monoclinic Li₃Fe₂O₅ (space group Cc); r2SCAN+U; total magnetic moment per atom: 0.00 Bohr magnetons per atom
ZrSn2O4 (space group P4/nmm); r2SCAN+rVV10; calculated density: 6.51 g/cc; energy relative to competing phases: 66 meV per atom; cohesive energy of the solid: 5.87 eV atom⁻¹
monoclinic TiMoPt₂ (space group P2₁/m); r²SCAN; largest site-resolved magnetic moment: 0.49 μ_B; magnetization: 0.00 T; abs(P(E_F)): 0.00 %; ferromagnetic stabilization energy relative to the lowest competing magnetic order: -18 meV per magnetic atom
monoclinic Sr₂CoGaO₅ (space group Cc); r2SCAN+U; computed band gap E_g: 1.38 eV
tetragonal Li₄Ba₄TiB₃₀ (space group P4/m); r²SCAN; largest site-resolved magnetic moment: 0.78 μ_B; magnetization: 0.00 T; abs(P(E_F)): 0.00 %; ferromagnetic stabilization energy relative to the lowest competing magnetic order: -20.2 meV per magnetic atom
tetragonal SmMnGaAlGe (space group P4/nmm); r²SCAN; calculated density: 6.58 g/cc; energy relative to competing phases: 50 meV per atom; electronic density of states at the Fermi level N(E_F): 0.28 per eV per atom
3R-gallium(II) selenide; the RPA on a reaction (on r2SCAN's orbitals); RPA-calculated energy liberated on incorporation of O₂: 6.35 eV per molecule
cubic Pd₄H₃ (space group Pm3̄m); derived from the RPA on the volume (on r2SCAN's orbitals); ρ_RPA: 10.68 g/cc
Cu2Ru2O5 (space group Pmmn); r²SCAN; calculated density: 6.01 g/cc; energy relative to competing phases: 117 meV per atom; cohesive energy of the solid: 4.69 eV atom⁻¹
trigonal Mn₄ZnGa (space group P3m1); r²SCAN; enthalpy of formation: -0.12 eV atom⁻¹
SnGe2Si (space group I-42d); r²SCAN; average volume per atom: 24.6 Å^3/atom
rhombohedral AlZrMoS₅ (space group R3m), spin-restricted; r2SCAN+rVV10; enthalpy of formation: -1.34 eV atom⁻¹
triclinic Y₅V₂O₁₂ (space group P1̄); r2SCAN+U; energy lowering from the most stable collinear to a spiral spin structure: 0.0 meV per magnetic atom; canting angle from collinear alignment of the spin spiral's closest spins that rotate relative to each other: 0.00 degrees; spin rotation per unit length along the spiral propagation direction: 0 ° per nm
Hf4Nb5Si9 (space group P-1); the learned potential PET-MAD, at its own relaxed structure and not DFT's; volume V after geometry optimisation with a machine-learned force field: 16.18 Å^3/atom; formation energy ΔE_f with structures relaxed and evaluated by a machine-learned interatomic potential: -0.697 eV atom⁻¹; energy relative to competing phases from a machine-learning potential at its own optimized geometries: 104 meV per atom
cubic magnesium sulphide (space group P4̄3m); a fit to the RPA's screening (on r2SCAN's bands); range-separation parameter: 1.15 Å⁻¹
hexagonal Mn₂CN (space group P6̄m2); r²SCAN; computed band gap E_g: 0.00 eV